1. monoclinic HfO₂(001) sandwiched between Ti₃AlC(001) electrodes, Hf atom (bonded to 5 O at 2.07 to 2.72 Å and 1 C at 2.20 Å; bonded to the added C; 2.7 Å into the monoclinic HfO2(001) from the electrode's outer plane) at C on O's site (1.5 Å outside the electrode's outer plane) in a stack: PBEsol ΔSCF on r²SCAN geometries (remark: atoms' shifts narrowly missed their lab check; one small model of the interface; atoms move off their sites; the stack's own moments are left out; a final state screened by an electron from the metal, up to 1 eV under the poorly screened one; the oxide's binding energies are probably too high) Hf 4f BE shift vs. HfF₄(g) (solid from E_F, gas from E_vac) -9.04 eV